Calculated properties

SCAN+rVV10 run on Ca3Mg2Al, (110) film, about 11 Å thick finished: work function = 3.17 eV
r²SCAN0 run on Li2FeBr4 [Cmmm, orthorhombic], Cu_Fe defect, substituted fraction x = 1/4 finished: computed widest gap near the Fermi level = 2.713 eV, computed gap between filled and empty levels = 2.295 eV, net spin moment of the cell = 13 μB, largest spin moment on one atom = 3.726 μB
HSE06 run on cubic perovskite BaNbO3 [Pm-3m], Ge substituting for Nb, 12.5% Ge finished: density of states within about 0.4 eV of the Fermi level = 0.218 states/eV per atom
PET-OMAD-S (machine-learned potential) run on Ge3SiC [C2/m], N substituting for C, 1 in 6 finished: substitution energy = -0.75 eV
r²SCAN+SOC run on BaAg2SiSe2Te2 [C2, monoclinic], As_Se defect, substituted fraction x = 1/8 (remark: doubtful: it includes the strain energy of another functional's geometry) finished: substitution energy = 1.44 eV
r²SCAN run on Mo6PtGa [Pm-3] finished: volume = 15.3 Å³ per atom
HSE06 run on NbAu4(101) surface [I4/mmm, tetragonal], 11.4 Å thick film (remark: doubtful: it includes the strain energy of another functional's geometry) finished: surface energy = 1.45 J/m²
HSE06 run on Sc6Zn5Si [Cmmm, orthorhombic] (remark: doubtful: it includes the strain energy of another functional's geometry) finished: formation energy = -0.46 eV per atom